Relaxed structures from a DFT study of Cl on N's site beside a vacancy of N in free-standing monolayer h-BN

They can include metastable forms and reference structures, such as a clean host or a free molecule. Learned potentials proposed many of the starting structures, and made any amorphous part.

A slab (B81ClN79, charge +2, net moment 1 μB), relaxed in r2SCAN+rVV10:
161
Lattice="22.4948 0 0 -11.2474 19.4811 0 0 0 16" pbc="T T F"
B 14.939 4.352 6.941
N 14.96 5.79 6.931
N 12.495 1.445 7.044
N 14.992 1.456 7.047
B 13.729 2.175 7.012
B 16.214 2.19 7.034
N 11.231 3.611 7.025
N 13.715 3.616 6.964
N 16.189 3.626 6.956
N 18.632 3.646 7.039
B 12.467 4.342 6.983
B 17.39 4.376 6.971
N 12.471 5.784 6.977
N 17.449 5.797 6.97
B 11.225 6.507 7.03
B 13.71 6.514 6.959
B 16.195 6.523 6.953
N 13.723 7.953 6.985
N 16.221 7.953 6.984
B 12.475 8.674 7.035
B 14.969 8.676 6.999
B 17.474 8.662 7.038
N 14.984 10.113 7.045
B 12.506 0.001 7.093
B 15.006 0.013 7.12
N 10.002 1.439 7.103
N 17.495 1.479 7.127
B 8.759 2.162 7.149
B 11.243 2.167 7.052
N 8.743 3.606 7.132
B 9.986 4.335 7.071
N 9.981 5.778 7.071
B 8.738 6.501 7.135
B 18.695 6.5 7.057
N -3.766 7.924 7.075
N 11.228 7.95 7.053
B -2.51 8.631 7.148
B 9.983 8.671 7.116
N -5.004 10.096 7.072
N 12.483 10.116 7.079
B -3.748 10.807 7.12
B 11.236 10.836 7.136
B 13.734 10.833 7.084
B 16.239 10.823 7.075
N -3.741 12.247 7.143
N -6.246 12.262 7.124
N 13.743 12.276 7.142
N 0.015 18.755 7.12
N 2.519 18.767 7.126
B -1.235 19.475 7.132
B 17.515 0.039 7.216
N 7.512 1.434 7.229
B 18.689 2.224 7.151
B 7.503 4.33 7.198
B 19.831 4.345 7.16
N -2.537 5.735 7.155
N 7.489 5.771 7.191
B -1.277 6.439 7.245
B 6.247 6.493 7.25
N -1.26 7.87 7.221
N 6.239 7.933 7.249
N 8.735 7.944 7.151
B 7.49 8.665 7.209
N -2.498 10.068 7.153
N -0.002 10.056 7.243
N 7.492 10.109 7.23
N 9.987 10.115 7.151
B -1.247 10.796 7.196
B 8.741 10.835 7.206
N -1.24 12.238 7.189
N 1.258 12.243 7.244
N 8.747 12.284 7.24
N 11.242 12.283 7.188
B -7.495 12.981 7.162
B -4.99 12.973 7.151
B -2.488 12.968 7.169
B 0.011 12.969 7.21
B 9.996 13.001 7.238
B 12.495 12.993 7.197
N -7.488 14.425 7.235
N -4.985 14.417 7.196
N -2.484 14.412 7.179
N 0.017 14.415 7.195
N 2.518 14.428 7.238
B -3.731 15.134 7.2
B -1.232 15.137 7.181
B 1.266 15.145 7.203
N -3.73 16.58 7.227
N -1.231 16.583 7.17
N 1.271 16.592 7.174
N 3.777 16.611 7.225
B -2.478 17.303 7.192
B 0.018 17.309 7.153
B 2.517 17.32 7.175
B 5.021 17.341 7.242
N -2.483 18.749 7.184
N 5.033 18.791 7.193
B -3.724 19.47 7.245
N 20.086 1.686 7.345
B 6.281 2.157 7.311
N 6.254 3.598 7.287
N 4.993 5.758 7.318
B 3.75 6.478 7.344
N 1.227 7.866 7.324
N 3.738 7.911 7.316
B -0.009 8.617 7.266
B 2.487 8.624 7.314
B 4.994 8.652 7.284
N 2.493 10.068 7.293
N 4.995 10.094 7.285
B 1.249 10.798 7.263
B 3.747 10.812 7.289
B 6.246 10.829 7.266
N 3.757 12.26 7.281
N 6.253 12.278 7.28
B 2.508 12.979 7.257
B 5.006 12.997 7.283
B 7.501 13.005 7.273
N 12.502 14.443 7.276
N 5.021 14.452 7.282
N 7.514 14.461 7.298
N 10.004 14.457 7.294
B -8.732 15.136 7.305
B -6.23 15.134 7.251
B 3.765 15.161 7.251
B 6.268 15.185 7.296
B 8.759 15.177 7.316
B 11.256 15.157 7.334
N -6.227 16.581 7.333
N 6.291 16.65 7.299
B -4.97 17.298 7.3
B 7.535 17.385 7.341
N -4.975 18.745 7.332
N 7.577 18.874 7.335
N 5.032 1.426 7.442
B -1.592 2.879 7.382
B 5.02 4.323 7.361
N -0.051 5.627 7.369
N 2.485 5.728 7.408
B 1.228 6.428 7.375
N -8.722 16.584 7.428
N 8.774 16.646 7.365
B -7.461 17.288 7.45
B 20.06 0.142 7.455
N 3.765 3.585 7.501
B 0.004 4.209 7.521
B 2.537 4.314 7.532
N 11.263 16.619 7.454
B -9.958 17.274 7.543
B 10.015 17.333 7.47
B -6.203 19.461 7.456
B 3.823 2.151 7.576
N -7.46 18.738 7.58
N 10.029 18.828 7.65
N 1.261 3.554 7.74
N -9.94 18.724 7.818
B -8.669 19.436 7.79
N 2.579 1.413 7.854
B 11.297 19.281 8.001
B 1.471 2.208 8.078
Cl 0.083 1.402 9.069

A slab (B81ClN79, charge +2, net moment 1 μB), relaxed in r2SCAN+rVV10:
161
Lattice="22.4948 0 0 -11.2474 19.4811 0 0 0 16" pbc="T T F"
B 10.008 -0.001 6.843
B 12.504 0.004 6.839
N 5 1.433 6.849
N 7.499 1.44 6.821
N 9.998 1.444 6.808
N 12.499 1.448 6.796
N 15 1.455 6.798
N 17.498 1.465 6.842
B 6.26 2.162 6.825
B 8.752 2.166 6.808
B 11.246 2.169 6.796
B 13.74 2.174 6.788
B 16.23 2.183 6.799
N 6.231 3.603 6.824
N 8.738 3.609 6.808
N 11.24 3.613 6.798
N 13.74 3.617 6.791
N 16.239 3.624 6.806
B 7.492 4.331 6.829
B 9.99 4.334 6.817
B 12.485 4.338 6.811
B 14.977 4.345 6.822
B 15.003 0.011 6.863
N 2.504 1.409 6.906
B 1.325 2.119 6.929
B 3.777 2.154 6.86
B 18.706 2.193 6.912
N 1.14 3.52 6.917
N 3.713 3.587 6.852
N 18.735 3.634 6.893
B 2.481 4.306 6.905
B 4.991 4.325 6.855
B 17.46 4.361 6.883
N 4.977 5.759 6.902
N 7.483 5.771 6.867
N 9.986 5.776 6.854
N 12.486 5.779 6.857
N 14.985 5.782 6.887
B 6.24 6.492 6.911
B 8.739 6.498 6.887
B 11.235 6.501 6.884
B 13.729 6.504 6.904
N 8.736 7.938 6.947
N 11.236 7.942 6.949
B -2.485 17.31 6.934
B 0.012 17.315 6.927
B 2.511 17.322 6.947
N -4.986 18.751 6.901
N -2.49 18.755 6.873
N 0.01 18.76 6.862
N 2.514 18.767 6.875
N 5.021 18.78 6.94
B -6.218 19.467 6.898
B -3.732 19.476 6.86
B 17.503 0.023 6.957
N 2.462 5.73 6.983
N 17.483 5.781 6.986
B 3.738 6.479 6.97
B 16.222 6.509 6.969
N 3.733 7.913 7.032
N 6.236 7.93 6.971
N 13.736 7.942 6.976
N 16.236 7.939 7.044
B 4.992 8.652 7.024
B 7.491 8.66 6.988
B 9.988 8.663 6.979
B 12.484 8.663 6.993
B 14.982 8.663 7.036
N 7.492 10.103 7.045
N 9.99 10.106 7.042
B -3.737 15.141 7.042
B -1.238 15.146 7.028
B 1.261 15.152 7.03
N -6.233 16.582 7.021
N -3.737 16.587 6.978
N -1.238 16.59 6.96
N 1.264 16.596 6.966
N 3.768 16.608 7.006
B -7.471 17.289 7.024
B -4.979 17.303 6.965
B 5.012 17.333 7.012
N -7.473 18.741 6.96
B -8.69 19.442 6.972
B 0.003 4.343 7.077
B 19.957 4.316 7.121
B 1.241 6.477 7.096
B 18.722 6.488 7.11
N 1.234 7.902 7.136
B 2.495 8.646 7.096
B 17.484 8.655 7.113
N -5 10.091 7.139
N 2.496 10.083 7.119
N 4.994 10.094 7.069
N 12.489 10.105 7.056
N 14.99 10.101 7.088
B 1.252 10.815 7.143
B 3.75 10.819 7.1
B 6.247 10.825 7.074
B 8.743 10.827 7.068
B 11.24 10.825 7.074
B 13.739 10.822 7.09
B 16.242 10.817 7.12
N -6.246 12.258 7.127
N -3.744 12.255 7.138
N -1.244 12.253 7.14
N 1.256 12.256 7.123
N 3.755 12.264 7.106
N 6.253 12.273 7.104
N 8.747 12.275 7.114
N 11.244 12.272 7.121
N 13.744 12.266 7.122
B -4.993 12.976 7.118
B -2.493 12.979 7.117
B 0.007 12.982 7.11
B 2.507 12.987 7.1
B 5.005 12.995 7.104
B 7.501 12.998 7.121
B 9.996 12.991 7.135
B 12.496 12.983 7.132
B 15 12.975 7.123
N -7.49 14.422 7.11
N -4.989 14.42 7.081
N -2.489 14.421 7.064
N 0.011 14.424 7.058
N 2.512 14.432 7.065
N 5.015 14.446 7.094
N 12.499 14.435 7.146
N 7.511 14.453 7.138
B -8.736 15.13 7.119
B -6.235 15.134 7.072
B 3.761 15.16 7.056
B 6.262 15.174 7.107
N -8.73 16.584 7.09
N 6.277 16.632 7.083
B -9.97 17.273 7.111
B 7.518 17.36 7.117
N -9.951 18.751 7.064
N 7.541 18.83 7.091
B 11.312 19.35 7.098
B 20.012 0.099 7.173
N 20.009 1.576 7.171
N -2.504 5.729 7.185
N -0.043 5.718 7.158
B -1.283 6.493 7.203
N -3.754 7.919 7.152
N -1.26 7.91 7.211
B -0.007 8.647 7.183
B -2.514 8.653 7.192
N -2.501 10.085 7.186
N -0.001 10.08 7.176
B -3.752 10.815 7.159
B -1.25 10.814 7.173
N 10.002 14.447 7.163
B 11.252 15.149 7.161
B 8.757 15.17 7.159
N 8.769 16.639 7.168
N 11.257 16.616 7.162
B 10.013 17.333 7.174
N 10.028 18.85 7.179
B 20.829 2.619 7.705
Cl -0.776 2.41 9.212

A slab (B81ClN79, net moment 1 μB), relaxed in r2SCAN+rVV10:
161
Lattice="22.4948 0 0 -11.2474 19.4811 0 0 0 16" pbc="T T F"
B 16.234 2.192 6.739
N 13.716 3.621 6.736
N 16.198 3.634 6.699
B 14.954 4.351 6.728
N 12.497 1.446 6.805
N 14.994 1.46 6.766
N 17.494 1.488 6.798
B 11.245 2.166 6.817
B 13.739 2.175 6.762
N 11.227 3.612 6.8
N 18.655 3.662 6.814
B 9.977 4.332 6.833
B 12.469 4.342 6.773
B 17.422 4.372 6.772
N 9.97 5.779 6.848
N 12.465 5.787 6.793
N 14.958 5.795 6.773
B 11.217 6.508 6.839
B 13.712 6.514 6.806
B 16.203 6.519 6.849
B 12.516 0.001 6.858
B 15.021 0.019 6.853
B 17.541 0.058 6.92
N 2.526 1.379 6.931
N 5.016 1.414 6.905
N 7.509 1.428 6.886
N 10.002 1.437 6.853
B 3.755 2.118 6.91
B 6.255 2.144 6.891
B 8.751 2.158 6.863
B 18.722 2.228 6.88
N 3.715 3.552 6.909
N 6.229 3.588 6.889
N 8.732 3.603 6.855
B 2.424 4.198 6.947
B 4.967 4.292 6.911
B 7.477 4.319 6.88
N 4.961 5.734 6.94
N 7.47 5.764 6.899
N 17.447 5.8 6.874
B 6.214 6.474 6.937
B 8.719 6.497 6.89
N 8.722 7.943 6.924
N 11.22 7.953 6.879
N 13.718 7.957 6.863
N 16.217 7.954 6.917
B 9.972 8.675 6.922
B 12.47 8.679 6.893
B 14.969 8.676 6.91
N 12.477 10.123 6.941
B 0.028 17.308 6.944
B 2.529 17.324 6.949
N -4.959 18.736 6.936
N -2.472 18.744 6.916
N 0.023 18.753 6.894
N 2.524 18.768 6.883
N 5.039 18.799 6.92
B -6.202 19.455 6.932
B -3.719 19.465 6.911
B -1.229 19.473 6.886
B 0.189 0.194 7.029
B 1.183 1.895 6.963
N 1.151 3.394 6.952
N 2.436 5.659 6.996
B 3.696 6.423 6.987
B 18.703 6.482 7.029
N -3.771 7.92 7.048
N 3.714 7.877 7.026
N 6.221 7.921 6.973
B 4.967 8.629 7.015
B 7.472 8.661 6.968
B 17.477 8.654 6.992
N -5.005 10.094 7.016
N 4.986 10.083 7.044
N 7.484 10.111 7.004
N 9.979 10.123 6.964
N 14.98 10.115 6.956
B 6.237 10.831 7.037
B 8.733 10.848 7.001
B 11.23 10.85 6.97
B 13.731 10.841 6.964
B 16.24 10.821 6.994
N -3.736 12.242 7.046
N -6.244 12.261 7.012
N 8.747 12.3 7.034
N 11.239 12.298 7.007
N 13.74 12.283 6.997
B -7.494 12.988 7.01
B -4.984 12.969 7.026
B -2.481 12.961 7.049
B 9.996 13.033 7.035
B 12.493 13.016 7.013
N -7.483 14.428 7.019
N -4.974 14.41 7.016
N -2.474 14.406 7.023
N 0.025 14.41 7.03
N 2.526 14.427 7.042
N 12.501 14.462 7.035
B -6.222 15.132 7.011
B -3.722 15.129 7.006
B -1.223 15.132 7.008
B 1.275 15.144 7.015
B -8.73 15.158 7.027
B 3.776 15.168 7.034
N -8.716 16.596 7.024
N -6.21 16.57 6.993
N -3.716 16.573 6.977
N -1.22 16.578 6.969
N 1.28 16.59 6.97
N 3.786 16.615 6.994
N 6.306 16.67 7.042
B -9.958 17.339 7.037
B -7.455 17.288 6.994
B -4.962 17.293 6.969
B -2.469 17.299 6.954
B 5.039 17.357 6.989
N -7.435 18.722 6.962
N -9.93 18.772 7.013
N 7.59 18.898 7.032
B -8.666 19.431 6.967
B 20.105 0.225 7.093
N 20.04 1.69 7.107
B -0.072 4.14 7.075
N -0.07 5.607 7.113
B 1.19 6.376 7.07
N 1.215 7.841 7.095
N -1.268 7.863 7.14
B -2.51 8.617 7.102
B -0.018 8.592 7.119
B 2.467 8.595 7.069
N -0.002 10.046 7.108
N -2.498 10.064 7.091
N 2.489 10.053 7.082
B -3.745 10.799 7.053
B -1.245 10.784 7.095
B 1.247 10.784 7.092
B 3.739 10.802 7.068
N -1.235 12.233 7.073
N 1.262 12.236 7.078
N 3.76 12.257 7.072
N 6.257 12.286 7.059
B 0.016 12.962 7.063
B 2.512 12.976 7.066
B 5.01 13.006 7.066
B 7.507 13.034 7.057
N 5.031 14.46 7.06
N 7.53 14.493 7.071
N 10.01 14.488 7.059
B 6.283 15.214 7.061
B 8.781 15.245 7.074
B 11.259 15.209 7.054
N 8.812 16.714 7.084
N 11.273 16.664 7.063
B 7.563 17.436 7.056
B 10.068 17.473 7.079
N 10.128 18.975 7.083
B 19.871 4.301 7.157
N -2.555 5.728 7.167
B -1.289 6.41 7.161
B -1.596 2.907 7.558
Cl -1.021 2.811 9.301

A slab (B81ClN79, charge +1), relaxed in r2SCAN+rVV10:
161
Lattice="22.4948 0 0 -11.2474 19.4811 0 0 0 16" pbc="T T F"
N 14.998 1.458 6.75
B 13.739 2.175 6.746
B 16.233 2.185 6.738
N 13.732 3.619 6.739
N 16.23 3.628 6.731
B 12.51 0.003 6.808
B 15.014 0.013 6.817
N 2.488 1.392 6.847
N 4.991 1.424 6.814
N 7.495 1.435 6.803
N 9.996 1.442 6.79
N 12.497 1.448 6.768
N 17.497 1.473 6.778
B 3.734 2.125 6.824
B 6.242 2.15 6.804
B 8.743 2.161 6.79
B 11.242 2.168 6.771
N 3.692 3.563 6.832
N 6.218 3.594 6.806
N 8.729 3.606 6.787
N 11.233 3.612 6.764
N 18.72 3.642 6.809
B 4.963 4.302 6.834
B 7.475 4.322 6.806
B 9.979 4.332 6.784
B 12.478 4.339 6.762
B 14.971 4.346 6.752
B 17.455 4.363 6.795
N 7.472 5.765 6.834
N 9.976 5.776 6.807
N 12.477 5.782 6.791
N 14.977 5.786 6.801
B 8.726 6.495 6.84
B 11.226 6.503 6.819
B 13.723 6.508 6.82
N -2.484 18.752 6.842
N 0.016 18.758 6.832
N 2.52 18.769 6.835
B -6.22 19.461 6.844
B -3.732 19.471 6.83
B -1.237 19.478 6.819
B 17.527 0.032 6.893
B 1.148 1.887 6.892
B 18.71 2.2 6.852
N 1.098 3.413 6.9
B 2.427 4.229 6.884
N 2.439 5.683 6.945
N 4.961 5.741 6.871
N 17.475 5.786 6.884
B 3.712 6.444 6.929
B 6.222 6.48 6.873
B 16.217 6.511 6.869
N 6.227 7.923 6.918
N 8.728 7.939 6.882
N 11.229 7.946 6.865
N 13.729 7.948 6.875
N 16.231 7.944 6.93
B 7.481 8.659 6.921
B 9.98 8.668 6.896
B 12.478 8.671 6.892
B 14.978 8.669 6.922
N 9.986 10.114 6.941
N 12.484 10.113 6.938
N -6.223 16.576 6.929
N -3.728 16.581 6.911
N -1.229 16.586 6.904
N 1.273 16.595 6.911
N 3.779 16.612 6.942
B -7.468 17.29 6.924
B -4.975 17.3 6.897
B -2.479 17.307 6.885
B 0.02 17.313 6.881
B 2.522 17.323 6.896
B 5.03 17.342 6.944
N -7.458 18.731 6.877
N -4.977 18.745 6.854
N -9.951 18.767 6.942
N 5.033 18.788 6.883
B -8.688 19.432 6.883
B 0.161 0.162 6.967
B 0.026 4.299 7.027
B 19.954 4.305 7.039
B 1.229 6.444 7.035
B 18.721 6.484 7.001
N -3.757 7.918 7.034
N 3.722 7.892 6.975
B 2.487 8.627 7.026
B 4.98 8.639 6.964
B 17.484 8.655 6.992
N -5.001 10.092 7.012
N 2.496 10.072 7.041
N 4.992 10.088 6.998
N 7.489 10.106 6.963
N 14.987 10.107 6.962
B -3.748 10.811 7.035
B 3.749 10.814 7.023
B 6.244 10.829 6.994
B 8.74 10.839 6.97
B 11.236 10.839 6.956
B 13.736 10.833 6.962
B 16.242 10.82 6.991
N -1.238 12.246 7.034
N 1.261 12.249 7.034
N -6.245 12.26 6.998
N -3.739 12.25 7.018
N 3.76 12.262 7.027
N 6.258 12.28 7.017
N 8.75 12.289 7.004
N 11.243 12.286 6.99
N 13.743 12.275 6.987
B -7.495 12.985 6.991
B -4.99 12.975 6.998
B -2.487 12.973 7.01
B 0.013 12.975 7.017
B 2.512 12.984 7.019
B 5.011 13.002 7.021
B 7.508 13.019 7.019
B 9.999 13.016 7.009
B 12.495 13.003 6.995
N -7.488 14.426 6.985
N -4.982 14.416 6.974
N -2.481 14.416 6.972
N 0.019 14.42 6.977
N 2.521 14.431 6.99
N 5.026 14.453 7.012
N 7.526 14.477 7.032
N 10.009 14.47 7.029
N 12.501 14.451 7.006
B -6.23 15.135 6.964
B -3.731 15.138 6.953
B -1.231 15.142 6.951
B 1.27 15.15 6.96
B -8.735 15.152 6.987
B 3.772 15.164 6.983
B 6.277 15.192 7.016
B 8.777 15.216 7.038
B 11.257 15.187 7.019
N -8.727 16.594 6.966
N 6.294 16.648 6.998
N 11.267 16.645 7.018
N 8.802 16.686 7.046
B -9.969 17.325 6.978
B 7.547 17.39 7.018
B 10.057 17.43 7.037
N 7.569 18.854 7.007
N 10.106 18.937 7.044
B 20.07 0.128 7.082
N 20.005 1.603 7.121
N -2.512 5.726 7.085
N -0.049 5.689 7.087
B -1.282 6.469 7.11
N -1.261 7.896 7.108
N 1.23 7.882 7.061
B -2.51 8.642 7.077
B -0.007 8.63 7.089
N -2.498 10.078 7.068
N 0.001 10.069 7.077
B -1.246 10.805 7.064
B 1.253 10.805 7.054
B 20.79 2.671 7.662
Cl -0.984 2.604 9.269

A slab (B81ClN79, charge +1), relaxed in r2SCAN+rVV10:
161
Lattice="22.4948 0 0 -11.2474 19.4811 0 0 0 16" pbc="T T F"
N 18.598 3.65 6.827
B 17.38 4.37 6.835
N 16.167 3.627 6.904
N 14.949 5.794 6.943
N 17.435 5.8 6.862
B 16.194 6.521 6.925
B 16.219 2.195 7.029
N 13.705 3.618 7.044
B 19.842 4.287 6.997
B 14.932 4.351 6.955
N -2.555 5.717 7.044
B 13.708 6.515 7.03
B 18.702 6.481 6.97
N 16.216 7.955 7.001
N 14.989 1.459 7.106
N 17.496 1.492 7.119
B 13.731 2.176 7.103
B 18.711 2.248 7.072
B 12.465 4.343 7.103
N 12.466 5.787 7.091
N -3.769 7.916 7.056
N 13.719 7.957 7.068
B 12.475 8.678 7.145
B 14.97 8.676 7.063
B 17.478 8.654 7.057
N -5.004 10.092 7.136
N 14.983 10.115 7.134
B 12.51 0.001 7.232
B 15.011 0.02 7.201
N 12.494 1.444 7.181
B 11.246 2.167 7.216
N 11.229 3.611 7.186
B 9.988 4.336 7.25
N 9.981 5.781 7.239
B -1.284 6.378 7.24
B 11.224 6.51 7.169
N 11.227 7.954 7.183
B -2.506 8.603 7.171
B 9.982 8.676 7.248
N -2.496 10.052 7.215
N 12.482 10.122 7.189
B -3.743 10.793 7.198
B 11.236 10.844 7.245
B 13.736 10.837 7.188
B 16.243 10.82 7.164
N -6.244 12.261 7.235
N 2.52 18.768 7.24
B 17.525 0.064 7.251
N 10.006 1.437 7.292
N 20.101 1.743 7.329
B -1.542 3.068 7.345
N 8.748 3.605 7.332
B 8.738 6.503 7.304
N -1.262 7.838 7.251
N 8.735 7.948 7.298
B -0.018 8.584 7.33
B 7.489 8.668 7.34
N -0.004 10.038 7.318
N 7.492 10.115 7.335
N 9.986 10.122 7.266
B -1.247 10.777 7.275
B 1.244 10.782 7.344
B 8.74 10.844 7.307
N -3.737 12.239 7.251
N -1.238 12.227 7.291
N 1.258 12.233 7.332
N 6.255 12.284 7.35
N 8.748 12.295 7.321
N 11.243 12.292 7.285
N 13.744 12.281 7.251
B -7.491 12.983 7.277
B -4.985 12.967 7.271
B -2.484 12.957 7.286
B 0.011 12.959 7.314
B 2.507 12.975 7.339
B 7.502 13.018 7.341
B 9.997 13.016 7.32
B 12.497 13.003 7.298
N -4.981 14.412 7.335
N -2.48 14.405 7.318
N 0.019 14.408 7.316
N 2.52 14.426 7.328
N 5.025 14.459 7.345
B -3.726 15.129 7.349
B -1.229 15.13 7.322
B 1.268 15.142 7.316
B 3.768 15.166 7.33
N -1.227 16.578 7.33
N 1.274 16.589 7.301
N 3.78 16.616 7.31
B 0.022 17.307 7.304
B 2.521 17.323 7.285
B 5.027 17.356 7.311
N 0.018 18.752 7.282
N 5.035 18.801 7.258
B -1.23 19.473 7.314
N 7.522 1.431 7.437
B 8.764 2.161 7.351
B 7.508 4.33 7.399
N -0.049 5.577 7.435
N 7.493 5.772 7.377
B 6.247 6.492 7.42
N 1.222 7.843 7.409
N 3.737 7.906 7.435
N 6.24 7.934 7.388
B 2.476 8.605 7.41
B 4.989 8.649 7.401
N 2.491 10.057 7.376
N 4.994 10.094 7.376
B 3.741 10.806 7.371
B 6.243 10.833 7.354
N 3.757 12.259 7.354
B 5.006 13.003 7.351
N -7.484 14.427 7.357
N 7.517 14.476 7.351
N 10.006 14.472 7.358
N 12.503 14.452 7.369
B -8.728 15.144 7.412
B -6.225 15.133 7.388
B 6.273 15.204 7.351
B 8.762 15.202 7.367
B 11.257 15.177 7.406
N -3.724 16.575 7.395
N 6.298 16.668 7.351
N 8.78 16.669 7.4
B -2.473 17.299 7.366
B 7.545 17.423 7.379
N -2.477 18.745 7.372
N 7.586 18.905 7.366
B -3.717 19.467 7.442
B 20.076 0.227 7.47
B 6.289 2.156 7.523
N 6.266 3.597 7.498
N 4.998 5.756 7.498
B 1.205 6.387 7.479
B 3.744 6.469 7.496
N -8.718 16.589 7.536
N -6.221 16.578 7.481
N 11.266 16.636 7.513
B -4.965 17.295 7.468
B 10.019 17.37 7.508
N -4.966 18.741 7.518
N 5.045 1.422 7.648
B -0.026 4.1 7.618
B 5.027 4.32 7.566
N 2.49 5.72 7.561
B -9.957 17.292 7.628
B -7.458 17.291 7.586
B -6.196 19.459 7.64
N 3.784 3.584 7.715
B 2.542 4.308 7.729
N -7.453 18.736 7.733
N 10.036 18.859 7.679
B 3.831 2.15 7.784
N 1.294 3.556 7.932
N -9.939 18.731 7.909
B -8.669 19.439 7.93
N 2.592 1.407 8.035
B 11.293 19.308 8.075
B 1.477 2.212 8.245
Cl 0.06 1.377 9.173

A slab (B81ClN79, charge +1), relaxed in r2SCAN+rVV10:
161
Lattice="22.4948 0 0 -11.2474 19.4811 0 0 0 16" pbc="T T F"
N 9.986 1.452 6.749
B 8.714 2.161 6.748
B 11.256 2.162 6.741
B 13.798 2.164 6.746
N 1.065 3.631 6.746
N 6.176 3.598 6.747
N 8.717 3.6 6.736
N 11.256 3.602 6.728
N 13.797 3.603 6.725
N 16.348 3.605 6.732
N 18.933 3.612 6.745
B 4.918 4.311 6.747
B 7.454 4.312 6.739
B 9.987 4.313 6.728
B 12.521 4.315 6.72
B 15.057 4.318 6.718
B 17.603 4.327 6.723
B -2.341 4.385 6.735
B -0.174 4.388 6.741
N -2.462 5.799 6.711
N -0.047 5.803 6.74
N 4.946 5.753 6.747
N 7.466 5.753 6.739
N 9.989 5.753 6.726
N 12.513 5.755 6.712
N 15.034 5.757 6.703
N 17.548 5.763 6.702
B -3.729 6.513 6.702
B 1.22 6.517 6.748
B 6.215 6.473 6.749
B 8.73 6.47 6.737
B 11.249 6.47 6.722
B 13.766 6.474 6.707
B 16.276 6.484 6.698
B -1.254 6.573 6.724
N 11.248 7.911 6.733
N 13.759 7.915 6.71
N 16.265 7.925 6.696
N -3.737 7.95 6.7
N -1.253 7.987 6.724
B 12.501 8.632 6.731
B 15.006 8.643 6.708
B -4.993 8.667 6.7
B -2.505 8.7 6.713
B 0 8.702 6.742
N -4.996 10.107 6.709
N -2.502 10.133 6.721
N 15.002 10.086 6.723
B -6.249 10.821 6.725
B -3.755 10.847 6.72
B -1.251 10.858 6.74
N -6.25 12.264 6.749
N -3.753 12.287 6.736
B -2.504 13.015 6.749
B 4.926 0.007 6.835
B 7.457 0.01 6.776
B 9.99 0.011 6.762
B 12.522 0.013 6.768
B 15.054 0.013 6.792
N 4.875 1.45 6.8
N 7.438 1.451 6.762
N 12.53 1.454 6.751
N 15.079 1.457 6.766
N 17.648 1.462 6.81
B -0.943 1.972 6.822
B 0.99 2.2 6.799
B 3.59 2.152 6.799
B 6.164 2.159 6.767
B 16.348 2.168 6.766
B 18.914 2.173 6.808
N 3.624 3.595 6.755
B 2.39 4.336 6.753
N 2.441 5.77 6.751
B 3.711 6.489 6.754
N 3.724 7.931 6.765
N 6.225 7.916 6.763
N 8.735 7.911 6.752
N 1.232 7.954 6.752
B 4.983 8.649 6.773
B 7.484 8.635 6.769
B 9.992 8.629 6.755
B 2.488 8.672 6.765
N 0 10.135 6.75
N 2.493 10.113 6.776
N 4.989 10.093 6.791
N 7.489 10.078 6.795
N 9.993 10.072 6.785
N 12.499 10.074 6.757
B 3.747 10.83 6.793
B 6.243 10.808 6.807
B 8.743 10.793 6.81
B 11.246 10.79 6.794
B 13.748 10.8 6.755
B 1.252 10.852 6.769
N 11.247 12.232 6.847
N 13.748 12.243 6.794
N -1.25 12.296 6.751
N 1.254 12.292 6.78
N 3.752 12.275 6.809
N 6.247 12.254 6.834
B -5.007 13.001 6.752
B 0.003 13.017 6.77
B 2.507 13.009 6.8
B 5.005 12.989 6.832
B 14.993 12.975 6.789
N -7.505 14.419 6.831
N -5.011 14.446 6.777
N -2.505 14.457 6.763
N 0.005 14.46 6.777
N 2.513 14.453 6.808
B -6.264 15.158 6.82
B -3.761 15.173 6.775
B -1.251 15.179 6.771
B 1.26 15.177 6.792
B 3.767 15.169 6.831
N -3.77 16.618 6.785
N -1.252 16.622 6.774
N 1.267 16.622 6.79
N 3.782 16.617 6.829
B -5.029 17.332 6.813
B -2.513 17.337 6.776
B 0.007 17.338 6.777
B 2.526 17.337 6.801
N -5.055 18.778 6.801
N -2.523 18.78 6.77
N 0.01 18.781 6.769
N 2.543 18.782 6.786
N 5.074 18.782 6.83
B 17.585 0.009 6.86
N 2.262 1.439 6.869
N 20.255 1.446 6.901
N 8.745 12.237 6.853
B 9.997 12.948 6.888
B 7.5 12.964 6.865
B 12.497 12.952 6.855
N 5.013 14.437 6.851
N 7.505 14.411 6.905
N 12.497 14.394 6.933
B 6.266 15.148 6.891
B 13.741 15.123 6.913
N -6.278 16.607 6.852
N 6.284 16.601 6.911
B -7.532 17.317 6.934
B 5.039 17.33 6.857
N -7.578 18.772 6.936
N 9.999 14.39 6.968
B 8.756 15.113 6.971
B 11.249 15.097 7.028
N -8.763 16.568 6.985
N 8.765 16.561 7.045
B 7.537 17.304 6.988
N 7.589 18.768 6.973
B 8.851 19.437 7.139
B -8.841 19.47 7.087
N 11.251 16.533 7.193
B 10.008 17.241 7.226
B 12.495 17.252 7.185
N -10.007 18.688 7.422
N 10.015 18.679 7.472
B 11.267 19.203 7.929
Cl 0.022 0.89 9.304
